{"compound": "single gas-phase pair of neutral H and Sb atoms", "system": "lowest-energy state found, classical scattering from the repulsive branch, H incident on Sb at rest, as a function of laboratory energy", "method": "scalar-relativistic r²SCAN", "remark": "not checked against measurements", "nuclear stopping cross section (at 101 eV) [eV Å²]": 1.94, "nuclear stopping cross section (at 302 eV) [eV Å²]": 2.71, "nuclear stopping cross section (at 1008 eV) [eV Å²]": 3.34, "nuclear stopping cross section (at 3025 eV) [eV Å²]": 3.22}
{"compound": "CCH2CHC* → CCHCHC* + H* on Ir(211)", "method": "r²SCAN+rVV10//rev-vdW-DF2", "remark": "the same calculation in rev-vdW-DF2 missed its lab check", "activation barrier from the adsorbed reactant [eV]": 0.94}
{"compound": "zinc-blende SiGe", "space_group": "F-43m", "system": "interstitial Si, an ordered alloy, net spin 1 μB at charge +1 and 0 μB at charge 0", "method": "r²SCAN", "remark": "one charge is never the lowest (negative U); one charge would lose its carrier to a band; this method missed its lab check", "transition level above valence band (+1/0) [eV]": -0.03, "transition level below conduction band (+1/0) [eV]": 0.80}
{"compound": "the gas-phase dissociative electron attachment e⁻ + TiCl(OH)3 → TiCl(OH)2 + OH⁻", "method": "B2GP-PLYP-D3(BJ)//ωB97X-D3(BJ)", "remark": "not checked against measurements", "thermochemical threshold energy at 0 K [eV]": 2.75}
{"compound": "gas-phase dissociative ionization e⁻ + IrMe(CO)2 → Ir(CO)2 + CH3⁺ + 2 e⁻", "method": "B2GP-PLYP-D3(BJ)//ωB97X-D3(BJ)", "remark": "not checked against measurements", "thermochemical threshold energy at 0 K [eV]": 12.17}
{"compound": "the product complex of the gas-phase silylation Cu(Me-amd) + SiH4 → Cu(SiH3) + HMe-amd", "system": "singlet; HMe-amd: N,N'-dimethylacetamidine, Me-amd: N,N'-dimethylacetamidinate", "method": "PW6B95-D3(BJ)//ωB97X-D3(BJ)", "remark": "not checked against measurements", "enthalpy at 298 K relative to the separated reactants [kJ/mol]": -151.3}
{"compound": "gas-phase reaction BMe2(OiPr) → BMe2(OH) + propene", "method": "ωB97M-V//PBE0-D3(BJ)", "remark": "not checked against measurements", "reaction enthalpy at 298 K [kJ/mol]": 62.9, "Gibbs energy of reaction at 298 K and 1 bar [kJ/mol]": 11, "Gibbs energy of reaction at 500 K and 1 bar [kJ/mol]": -25, "Gibbs energy of reaction at 700 K and 1 bar [kJ/mol]": -60}
{"compound": "scission of surface-bound Co(C2H4)Cl into surface-bound CoCl and C2H4 on Co(0001)", "method": "RPBE//rev-vdW-DF2", "activation barrier from the adsorbed reactant [eV]": 0.07}
{"compound": "amorphous InGaZnO4", "system": "O atom (bonded to 1 In and 2 Ga; 2.80 Å from the defect) at an O vacancy (charge 0; the missing O was bonded to 1 In, 1 Ga and 1 Zn; nearest metals Ga at 1.8 Å, In at 2.1 Å, Zn at 2.4 Å, Ga at 2.8 Å and Ga at 3.2 Å)", "method": "r²SCAN", "remark": "such values missed their lab check; a learned potential made the glass; it may ionize in a larger cell", "quadrupole coupling C_Q of ¹⁷O [MHz]": 5.93, "field-gradient asymmetry η": 0.40}
{"compound": "Si2H6* on Br-precovered Mo(110), 5.3 Br nm⁻²", "system": "slab area 1.12 × 10⁻¹⁴ cm² per cell", "method": "rev-vdW-DF2", "remark": "an adsorbed state may be short-lived; only a state on top of the layer, and a chemisorbed one may have been missed; it may split as it lands", "longest Si-H bond length within the adsorbate [Å]": 1.50, "Si-Si bond length within the adsorbate [Å]": 2.35}
{"compound": "gas-phase reaction MoO2Br2 + SiH(NH2)3 → MoH(O)2Br + SiBr(NH2)3", "system": "second reactant: a molecular model of a hydride on nitride; surface modeled: silicon nitride", "method": "ωB97M-V//ωB97X-D3(BJ) (ωB97X-V for some structures)", "remark": "not checked against measurements; another of the model's groups binds in the highest saddle, which may lie too low", "activation enthalpy at 298 K (from separated reactants, singlet path) [kJ/mol]": 19.9}
{"compound": "the gas-phase protolysis TiF4 + HCOOH → Ti(HCOO)F3 + HF", "method": "transition-state theory with Eckart tunneling on ωB97M-V//ωB97X-D3(BJ)", "remark": "this method missed its lab check on rates", "log10 of the rate constant in cm³ molecule⁻¹ s⁻¹ (100 °C, high-pressure limit)": -18.0, "log10 of the rate constant in cm³ molecule⁻¹ s⁻¹ (200 °C, high-pressure limit)": -17.1, "log10 of the rate constant in cm³ molecule⁻¹ s⁻¹ (300 °C, high-pressure limit)": -16.4, "log10 of the rate constant in cm³ molecule⁻¹ s⁻¹ (400 °C, high-pressure limit)": -16.0}
{"compound": "amorphous In-Ga-Zn-O (In:Ga:Zn = 5:1:3)", "system": "O atom (bonded to 2 In and 2 Zn; 3.56 Å from the defect) at an O vacancy (charge +2; the missing O was bonded to 3 In and 1 Zn; nearest metals In at 2.3 Å, In at 2.7 Å, Zn at 2.7 Å, In at 2.8 Å and In at 3.4 Å)", "method": "LAK on r²SCAN geometries", "remark": "such values missed their lab check; a learned potential made the glass; includes a lasting rearrangement of the glass", "quadrupole coupling C_Q of ¹⁷O [MHz]": -2.01}
{"compound": "surface decomposition of CH2C* to CHC* + H* on the Si termination of TiSi2(111) in the C54 phase", "method": "RPBE//rev-vdW-DF2", "activation barrier from the adsorbed reactant [eV]": 1.28}
{"compound": "Si(111), with one H on each top Si atom", "system": "F atom (bonded to Si of the surface; one of 2 alike) of reacted ClF3 (split into ClF (with no bond to the surface) and 2 × F (on Si)), coverage 0.87 per nm²", "method": "HSE06 ΔSCF on r²SCAN+rVV10 geometries", "remark": "not checked against measurements; other products may be lower", "core-level F 1s binding-energy shift (relative to F bonded to Cl in gaseous ClF3, the mean over its unlike such atoms) [eV]": -3.10}
{"compound": "amorphous In-Ga-Zn-O (In:Ga:Zn = 3:1:1)", "system": "In atom (bonded to 6 O; 3.17 Å from the defect) at interstitial H (charge -1; as H on metal; nearest metals Ga at 1.6 Å, Ga at 2.1 Å, Ga at 3.1 Å, In at 3.2 Å and In at 3.2 Å)", "method": "HSE06 on r²SCAN geometries", "remark": "such values missed their lab check, which had only other elements; a learned potential made the glass; usually not the lowest form at this charge; the sign means little, as η is near 1", "quadrupole coupling C_Q of ¹¹⁵In [MHz]": -198}